Calculated properties

free-standing (110) slab of monoclinic (P21/c) Hf0.5Zr0.5O2 with 8 cation layers, Hf/Zr in alternate layers, double-sided adsorption, 1 H2O per side, cell area 38 Å² by r²SCAN+rVV10 (remark: not checked against measurements; sensitive to the arrangement of H; the k-mesh can miss a band edge) => ionization energy of the surface with the higher vacuum level 6.80 eV, ionisation energy I measured to the lower of the slab's two vacuum levels 6.71 eV, χ (face with higher E_vac) 2.51 eV, electron affinity (EA) on the lower-vacuum-level side 2.41 eV, computed electronic band gap (counting any surface states) 4.30 eV
a free-standing (001) film of 4 cation layers cut from antipolar orthorhombic (Pbca) HfO2, indexed on a 10.0 × 5.2 × 5.0 Å cell, bare by one-shot HSE06 on r²SCAN+rVV10 orbitals and geometries (remark: not checked against measurements; the k-mesh can miss a band edge) => ionisation potential averaged over the two faces 7.12 eV, electron affinity averaged over both surfaces 1.42 eV, computed electronic band gap (counting any surface states) 5.70 eV
free-standing (-111) slab of monoclinic (P21/c) ZrO2 with 5 cation layers, both in-plane lattice parameters strained by -1.5%, bare faces by r²SCAN+rVV10 (remark: the same calculation in HSE06 missed its lab check; the k-mesh can miss a band edge) => ionization energy (IE) from the bulk VBM to the mean vacuum level of the two faces 7.32 eV
freestanding (111)-oriented brookite (Pbca) TiO2 film 4 cation layers thick, indices defined for lattice constants 9.2, 5.4, 5.1 Å, nothing adsorbed by one-shot HSE06 on r²SCAN+rVV10 orbitals and geometries (remark: this method missed its lab check; the k-mesh can miss a band edge) => ionization energy (IE) from the bulk VBM to the mean vacuum level of the two faces 8.25 eV